Simulation summary

* gas-phase dissociative electron attachment e⁻ + CoMe(CO)4 → CoMe(CO)3⁻ + CO: PBE0-D3(BJ)//ωB97X-D3(BJ) (remark: not checked against measurements; the double hybrid and the other functionals disagree) thermodynamic energy threshold E_thr at 0 K -0.39 eV
* amorphous In-Ga-Zn-O (In:Ga:Zn = 1:3:2), O atom (bonded to 3 In and 1 Zn; 2.60 Å from the defect) at interstitial H (charge +1; as a hydroxyl; nearest metals Ga at 2.3 Å, Zn at 2.7 Å, In at 2.7 Å, Ga at 2.9 Å and In at 2.9 Å): LAK on r2SCAN geometries (remark: such values missed their lab check; a learned potential made the glass; the sign means little, as η is near 1) ¹⁷O quadrupole coupling constant (C_Q) -1.77 MHz
* amorphous InZnO_x (In/Zn = 5/1), O atom (bonded to 2 In and 1 Zn; 2.75 Å from the defect) at an O vacancy holding two H (charge 0; as two H on metals; the missing O was bonded to 4 In and 1 Zn; nearest metals Zn at 1.7 Å, In at 2.4 Å, In at 2.6 Å, In at 2.7 Å and In at 2.7 Å): DFT-r2SCAN (remark: not checked against measurements; a learned potential made the glass; with the core hole its sign may differ) initial-state oxygen 1s core-electron binding energy minus its mean value in the film without defects 0.03 eV, defect-induced initial-state shift in the O 1s binding energy of the same atom 0.11 eV
* gaseous GeMe2I2, name: diiododimethylgermane: binary-encounter-Bethe (BEB) theory on Hartree-Fock orbitals with an ωB97M-V threshold (remark: not checked against measurements) total electron ionization cross section at 10 eV 0.225 Å², total electron ionization cross section at 12 eV 1.81 Å², total electron ionization cross section at 15 eV 4.92 Å², total electron ionization cross section at 20 eV 9.62 Å², total electron ionization cross section at 30 eV 15.4 Å², total electron ionization cross section at 50 eV 19.1 Å²
* the reaction SiH2F2* → SiHF2* + H* on Ir(111): r2SCAN+rVV10//rev-vdW-DF2 (remark: the same calculation in rev-vdW-DF2 missed its lab check; it probably has a faster way to split; no saddle, as the path falls straight to the products; a reactant or product has no intact minimum) E_a,app along the proposed path (gas-phase reactant as reference) -1.66 eV
* SiO2 on polar-face GaN, Si atom (bonded to 4 O at 1.60 to 1.63 Å; 1.5 Å from the defect's centre; 5.1 Å into the amorphous SiO2 from the interface at the Ga face (0001) of GaN) at an O vacancy (charge +2; 4.4 Å into the amorphous SiO2 from the interface at the Ga face (0001) of GaN) in a stack: PBEsol ΔSCF on HSE06 geometries (remark: atoms' shifts narrowly missed their lab check; one small model of the interface; includes a wider rearrangement of the stack; atoms move off their sites; the defect has rebonded away from its first site; the frozen core made Si's shifts 12% too large in test molecules) Si 2p core-level shift relative to the same atom in the defect-free structure 0.61 eV, Si 2p initial-state shift referenced to the same atom without the defect 0.64 eV, final-state (screening) contribution to the Si 2p binding energy shift relative to the same atom in the defect-free structure -0.03 eV
* clean Cu(111) surface, reaction imidazole → N2C3H3* + H* (by N-H scission), supercell area of 0.88 nm²: r2SCAN+rVV10 d_TS(N–H) of the bond cleaved in the reaction 1.46 Å, lower bound on the saddle-point imaginary frequency 1331 cm^-1
* clean Mo(110) surface, reaction MoCl5 → MoCl4* + Cl*, 1.12 nm² surface unit cell, gas-phase pressure of 10 Pa: transition-state theory on optB88-vdW//r2SCAN+rVV10 (remark: r2SCAN+rVV10 missed its lab check on sticking probabilities; a lower, reacted state exists; an upper limit; its electronic state is in doubt; no saddle was found) log10 of the net turnover frequency in s⁻¹ at 150 °C, neglecting competing reactions 4.2, log10 of the net turnover frequency in s⁻¹ at 250 °C, neglecting competing reactions 4.1, log10 of the net turnover frequency in s⁻¹ at 350 °C, neglecting competing reactions 4.1, log10 of the net turnover frequency in s⁻¹ at 450 °C, neglecting competing reactions 4.1
* amorphous InGaZnO4 of low density (4.75 g/cm³), In atom (bonded to 5 O; 3.54 Å from the defect) at interstitial H (charge +1; as a hydroxyl; nearest metals Zn at 2.4 Å, In at 2.5 Å, Zn at 2.8 Å, Zn at 2.9 Å and Ga at 3.2 Å): LAK on r2SCAN geometries (remark: such values missed their lab check, which had only other elements; a learned potential made the glass; includes a lasting rearrangement of the glass) ¹¹⁵In nuclear quadrupole coupling constant (C_Q) -84 MHz
* gas-phase oxidative-addition pathway from Pt(PF3)3 + SiH4 to PtH(SiH3)(PF3)3: ωB97X-D3(BJ) entropy of reaction at 298 K and 1 bar -160.1 J/(mol K), ΔZPE of reaction 8.5 kJ mol⁻¹
* gaseous MoMeF5, name: pentafluoro(methyl)molybdenum: ωB97M-V//ωB97X-D3(BJ) ΔE_relax (cation, neutral geometry → rearranged cation geometry) -3.61 eV, energy of the relaxed anion relative to the anion at the neutral geometry -0.52 eV
* amorphous In-Ga-Zn-O (In:Ga:Zn = 1:1:2), Ga atom (neighbours O at 1.83, 1.88 and 1.89 Å; H at 1.55 Å; nearest metal In at 2.89 Å; 1.55 Å from the defect) at an O vacancy holding one H (charge -1; as H on metal; the missing O was bonded to 2 Ga and 1 Zn; nearest metals Ga at 1.6 Å, Zn at 2.0 Å, In at 3.0 Å, Zn at 3.2 Å and Zn at 3.4 Å): DFT-r2SCAN (remark: such values missed their lab check; a learned potential made the glass; it may ionize in a larger cell; metals trap two of the electrons, and in HSE06 such forms are almost never as stable as charge +1; includes a lasting rearrangement of the glass) ⁷¹Ga quadrupole coupling constant (C_Q) -23.1 MHz, η_Q 0.62
* aqueous [Ru(OH)(H2O)5]⁺ ion, octahedrally coordinated, singlet spin state: ωB97M-V/SMD//B3LYP-D4 with no outer waters IAO partial charge of Ru 0.91 e, average IAO charge per water ligand 0.16 e, partial charge on the hydroxide ligand from intrinsic atomic orbital analysis -0.69 e, charge of the most positive hydrogen atom in the intrinsic atomic orbital basis 0.433 e
* two-atom system of uncharged Zn and Au in free space, lowest state found, referenced to the free atoms: scalar-relativistic ωB97M-V (remark: not checked against measurements) V(r = 0.8 Å) 485.6 eV, V(r = 0.9 Å) 297.6 eV, V(r = 1 Å) 187.3 eV, V(r = 1.1 Å) 119.8 eV, V(r = 1.2 Å) 76.50 eV, V(r = 1.3 Å) 48.56 eV
* amorphous HfO2 with 6.7 OH per nm², dichlorobis(cyclopentadienyl)hafnium adsorbed on a full inhibitor layer of acetylacetone (enol) (bound by Hacac + OH* → C5H7O2* + H2O; 3.3 per nm²), 1.19 nm² cell, gas at 10 Pa: transition-state theory on r2SCAN+rVV10 (remark: not checked against measurements; one patch of a glass that a learned potential made; with estimated vibrations) log10 of the equilibrium fractional coverage of the molecular (non-dissociated) precursor state at 250 °C, ignoring its reactions -8.1
* C2 adsorbed on Al/Ni-terminated NiAl(110): r2SCAN+rVV10//rev-vdW-DF2 (remark: the same calculation in rev-vdW-DF2 missed its lab check) formation energy referenced to gas-phase CH4 and H2 3.95 eV